* gallium nitride (GaN), lithium-boron pair (Li_i–B_Ga), charge +1, Cs symmetry, local vibrational mode: the 5th highest of 9, in a phonon gap: r2SCAN meta-GGA (remark: its lab check passed, but had no case like this) harmonic isotope shift for ⁷Li → ⁶Li substitution at the defect Li site 12.2 cm-1, isotopic shift Δν in the harmonic approximation (¹⁰B relative to ¹¹B at the B atom of the defect) 0.4 cm-1
* pristine Cu(111), C atom (bonded to 3 H and C) of intact adsorbed HexSH, at a coverage of 0.67/nm²: r2SCAN+rVV10 shortest C–H bond length 1.09 Å, longest C–H bond length 1.10 Å, C–C bond length 1.52 Å, height h above the top non-H atom of the adsorbate-free slab 3.5 Å